First-principles data

1. InGa3P4 (Amm2), N substituting for P (next to 4 Ga), 1 in 16: GGA-PBEsol substitution energy E$_{sub}$ 1.48 eV
2. orthorhombic GeSiCSn (Pmm2): vdW-DF2 DOS within ~0.4 eV of E$_{F}$ 0.148 states/eV per atom
3. tetragonal MnIr$_{2}$Al$_{3}$ (P4/mmm): r²SCAN lattice parameter a 2.925 Å, c lattice constant 9.492 Å, theoretical density 10.64 g/cc, ⟨d$_{NN}$⟩ 2.595 Å, minimum atomic pair distance r$_{min}$ 2.584 Å
4. TaNb6In (Pm-3): r2SCAN+D3(BJ)-ATM DOS within ~0.4 eV of E$_{F}$ 0.935 states/eV per atom
5. ZnHfN2 (P3m1), C substituting for N (6-fold site), 1 in 18: optB86b-vdW (remark: doubtful) net magnetic moment of the simulation cell (spin only) 0.479 μB, maximum atom-resolved spin moment 0.077 μB
6. orthorhombic Y$_{2}$PdCuAl$_{4}$(010) surface (Amm2), 10.6 Å film: r²SCAN surface energy 1.58 J m-2
7. cubic TiIrCoAl (F$\bar{4}$3m): PBEsol+DMFT largest long-lived d-shell local moment in the paramagnetic state 0.700 μB, largest instantaneous d-electron local moment 1.544 μB
8. Ta$_{2}$Fe$_{3}$Co, film, in (10$\bar{1}$0) orientation,, about 12 Å thick (on the ordered crystal's own axes), with Ru for the outermost Fe: GGA-PBEsol net magnetization 0.53 Bohr magnetons per atom